Calculated properties

crystal; space group; theory; permittivity at 633 nm (ε1); permittivity at 633 nm (ε2)
intermetallic TiTaPt2; P4/mmm, #123; r2SCAN meta-GGA; -6.9; 28